Crystal; Space group; Method; Formation enthalpy [eV/atom]
triclinic Al1 Ga7 O28 Si8; P1; r²SCAN; -2.63
rhombohedral Hf1 N2 Y1; R-3m; r²SCAN; -1.94